Simulation summary

Formula	Symmetry	Case	Method	Remark	Result
adsorbate-free m-HfO2(-111)	-	top Hf atom (originally bonded to 6 O) carrying 2 acac (the surface has 2 H on its O atoms), lateral cell area of 1.31 nm²	r2SCAN+rVV10	a state may be metastable; crowded by its periodic images	Bader charge on Hf 2.76 e; total Bader charge of the ligands -1.43 e; Δz of the Hf atom (positive outward) 0.06 Å; shortest Hf-surface bond distance, d_min 2.05 Å; number of bonds anchoring the hafnium atom to the surface that remain 5
gaseous ZrF4(thf)	-	name: tetrafluoro(tetrahydrofuran)zirconium	binary-encounter-Bethe (BEB) theory on Hartree-Fock orbitals with an ωB97M-V threshold	not checked against measurements; Hartree-Fock's electronic state may differ from DFT's	total electron ionization cross section at 12 eV 0.0685 Å²; total electron ionization cross section at 15 eV 0.441 Å²; total electron ionization cross section at 20 eV 2.80 Å²; total electron ionization cross section at 30 eV 8.25 Å²; total electron ionization cross section at 50 eV 14.0 Å²; total electron ionization cross section at 70 eV 16.2 Å²
reaction Hf(N(CH3)2)(NH)* → Hf(N(CH3)2)* + NH* on Hf/N-terminated HfN(100)	-	-	optB88-vdW//rev-vdW-DF2	this method puts whole depositions too far uphill; the program warned about an electronic state	ΔE_rxn (species adsorbed separately) 2.23 eV
monoclinic hafnia	-	fluorine replacing oxygen paired with fluorine replacing oxygen (F_O–F_O), q = -2, 3-fold coordinated O site, host O–Hf bond lengths 2.04–2.14 Å	DFT (r2SCAN)	such values missed their lab check, which had only other elements; the frozen core may make Hf's shifts 10 to 20% too large	Hf 4f binding energy shift relative to defect-free bulk in the initial-state approximation (single atom 5.1 Å from the defect centre) -0.81 eV
gaseous RuO2F⁻	-	singlet, anion of: fluorodioxoruthenium	ωB97M-V//ωB97X-D3(BJ)	-	ΔE_elec(triplet − singlet) 0.28 eV
vitreous GeO2	-	reaction Ge-O + H2 → Ge-H + H-O of one molecule with one Ge-O bond, one bond chosen as representative, 1.75 Å long, coordination 4 O at the attacked Ge and 2 Ge at the leaving O, angle at that O 132°	transition-state theory on r2SCAN+rVV10	not checked against measurements; a learned potential made the glass; reducing the cations instead may be far more favourable; no tunnelling or back reaction	log10 prefactor (s⁻¹, incl. ZPE term, 25 °C) 10.2; log10 rate coefficient (s⁻¹, molecule already at the bond, 400 °C) -5.2; common logarithm of the rate per bond in s⁻¹ at sorption equilibrium with 1 bar of gas at 400 °C -8.2; log10 prefactor (s⁻¹, incl. ZPE term, 400 °C) 9.9; log10 rate coefficient (s⁻¹, molecule already at the bond, 900 °C) 1.0; common logarithm of the rate per bond in s⁻¹ at sorption equilibrium with 1 bar of gas at 900 °C -1.8
exchange reaction BCl3(g) + SiH4(g) → BHCl2(g) + SiH3Cl(g)	-	-	ωB97M-V//ωB97X-D3(BJ)	-	Eckart tunneling correction factor for the highest transition state at 100 °C 1.1; Eckart tunneling correction factor for the highest transition state at 200 °C 1; Eckart tunneling correction factor for the highest transition state at 300 °C 1; Eckart tunneling correction factor for the highest transition state at 400 °C 1
cyclo[CH2CH2CH2CH2CH2] adsorbed on Mo/N-terminated β-Mo2N(001)	-	-	rev-vdW-DF2	this method missed its lab check	adsorbate binding energy (negative = attractive) -0.63 eV; ΔE_form (ref. CH4(g) and H2(g)) 2.83 eV
ScCuGe	#189	r2SCAN-optimized geometry	hybrid DFT (HSE06)	-	G/A (ballistic) across (0001) 0.155 ×10¹⁵ S/m²; G/A (ballistic) across (10-10) 0.0868 ×10¹⁵ S/m²; G/A (ballistic) across (11-20) 0.0838 ×10¹⁵ S/m²; G/A (ballistic) across (10-11) 0.139 ×10¹⁵ S/m²
bond cleavage in SiI2N(CH3)2* to yield N(CH3)2* and SiI2* on the Si-terminated TiSi(210) slab (bulk cell with b < c < a)	-	-	harmonic transition-state theory on optB88-vdW//rev-vdW-DF2	the same calculation in rev-vdW-DF2 missed its lab check on barriers; the barrier may be too low, as DFT didn't follow the whole path	log10 kf(200 °C) in s⁻¹ -3.2; log10 kf(300 °C) in s⁻¹ -0.6; log10 kf(400 °C) in s⁻¹ 1.3
bond scission in SiHN(CH3)2* giving N(CH3)2* and SiH* on C49-TiSi2(021) terminated by Si atoms (lattice constants a < c < b)	-	-	harmonic transition-state theory on RPBE//rev-vdW-DF2	-	log10 kf(200 °C) in s⁻¹ 12.3; log10 kf(300 °C) in s⁻¹ 12.5; log10 kf(400 °C) in s⁻¹ 12.6; log10 of the reverse rate constant in s⁻¹ at 300 °C, per site at unit coverages 10.0
clean GaN(0001)-2×2 with Ga adatoms	-	reaction GaCl3(g) → GaCl2* + Cl* (dissociative adsorption; GaCl2 goes to the Ga adatom and Cl to the Ga rest atom) at an adatom and the nearest rest atom (bare Ga and bare Ga), 1.05 nm² cell	r2SCAN+rVV10	this method missed its lab check on barriers; the saddle may be that of another motion	activation energy from the adsorbed state 0.53 eV; transition-state energy relative to the separated reactants -2.65 eV; barrier for the reverse reaction 0.93 eV
a-InGaZnO (In:Ga:Zn = 2:1:1)	-	O atom (bonded to 2 In and 1 Ga; 2.92 Å from the defect) at interstitial H (charge -1; as a hydroxyl; nearest metals Zn at 2.5 Å, Ga at 2.8 Å, In at 2.8 Å, In at 3.0 Å and In at 3.0 Å)	DFT (r2SCAN)	such values missed their lab check; a learned potential made the glass; it may ionize in a larger cell; metals trap two of the electrons, and in HSE06 such forms are almost never as stable as charge +1	¹⁷O quadrupole coupling constant (C_Q) 5.57 MHz; η (EFG) 0.48
amorphous-phase InGaZnO4	-	O atom (bonded to 1 In, 1 Ga and 1 Zn; 2.72 Å from the defect) at an O vacancy (charge +2; the missing O was bonded to 2 In, 1 Ga and 1 Zn; nearest metals Zn at 2.5 Å, In at 2.5 Å, Ga at 2.7 Å, In at 2.8 Å and Zn at 3.1 Å)	DFT (r2SCAN)	such values missed their lab check; a learned potential made the glass	¹⁷O quadrupole coupling constant (C_Q) 4.92 MHz; η (EFG) 0.20
the gas-phase reaction Pd(allyl)(hfac) → Pd(allyl) + hfac	-	hfac: hexafluoroacetylacetonato	PBE0-D3(BJ)	not checked against measurements	bond dissociation energy at 298 K (as an enthalpy) 411.0 kJ/mol; ΔrS(298 K, 1 bar) 228 J/(mol K)
isolated Al atom on suspended defect-free single-layer 2H-MoS2, strained 2% biaxially in tension	-	-	RPBE on r2SCAN+rVV10 geometries	the same calculation in r2SCAN+rVV10 missed its lab check	binding energy at the global-minimum site with respect to the free atom, positive if bound 1.30 eV; energy of the transition state for crossing the sheet, with the free atom as zero 1.76 eV